Simulation summary

crystal, system, method, adsorption-induced vacuum level shift [eV], modulus of the adsorbate's Hirshfeld-projected spin magnetic moment [μ_B]
adsorbed RuO4 on unpassivated Si(100) with a p(2×2) buckled-dimer reconstruction, "coverage 0.85 per nm², reacted: 4 of its O on 1 Si, inserted into a surface bond, and in the surface 1 Si-Si bond opened", r2SCAN+rVV10, 0.77, 1.89